Simulation summary

| Compound | Space group | System | Theory | Remark | Result | experimental value |
|---|---|---|---|---|---|---|
| ordered W0.25Mo0.75SSe | No. 8 | - | PBE+D3(BJ) | doubtful | average electron effective mass 0.55 mₑ | - |
| CdZnSSe | P-6m2 | - | PET-OMat-S (machine-learned potential) | doubtful: it includes the strain energy of another functional's geometry | enthalpy of formation -0.46 eV/atom | - |
| hcp Mg | P63/mmc | - | revPBE | - | Debye temperature (elastic) 395.0 K | Debye temperature = 318 K (mean value) |
| intermetallic Au3Ag4In5 | No. 8 | - | PBEsol+D3(BJ) | doubtful: it includes the strain energy of another functional's geometry | enthalpy of formation -0.06 eV/atom | - |
| InGaSb2 | P3m1 | -1% biaxial strain in the (10-10) plane | DFT (PBEsol) | - | average volume per atom 31.2 Å^3/atom | - |
| hafnium titanium tungsten silicide HfTiWSi6 | No. 3 | - | LAK | - | enthalpy of formation -0.30 eV/atom | - |
| ordered HgSe0.5Te0.5 | No. 160 | - | PBE+D3 | without LO-TO splitting | highest phonon wavenumber at q = 0 (without LO–TO splitting) 161 cm⁻¹ | - |
| CsMgF3 | Pm-3m | - | DFT (r2SCAN) | - | theoretical bandgap energy 8.03 eV | - |
| iridium nickel germanide IrNiGe2 | No. 31 | +3% biaxial strain in the (001) plane, other dimensions held | DFT (PBE) | - | strain energy 28.55 meV per atom; direction-averaged in-plane stress σip (positive for tension) 9.422 GPa | - |
| ordered GaTe0.25Se0.5S0.25 | No. 156 | -1.5% biaxial strain in the (0001) plane | PET-MAD-S 1.6+D3(BJ) (machine-learned potential) | - | strain energy 4.273 meV per atom; direction-averaged in-plane stress σip (positive for tension) -1.847 GPa | - |
| Ba2FeTaO6 (barium iron tantalate) | No. 123 | +3% biaxial strain in the (001) plane, other dimensions held | DFT (PBE) | not the ground state; doubtful | strain energy 25.23 meV per atom | - |
| intermetallic FeIrMn2 | No. 225 | -0.5% uniaxial strain along [001] | DFT (PBE) | - | net magnetic moment μ 1.76 μ_B/atom | - |